Calculations on a 180° domain wall of (100) orientation in HfO2 in its polar orthorhombic Pca2_1 structure (with the tetragonal pattern kept and the polar layers in register, strained across the polar axis by +3% along a and 0% along b) with DFT-r2SCAN (remark: not checked against measurements) yield a wall energy of 228.2 mJ/m², a barrier for the whole wall to move one step (with oxygen staying in its cation tetrahedron) of 119.5 mJ/m² and a change in polarization across the wall (with oxygen staying in its cation tetrahedron) of 87.3 μC/cm².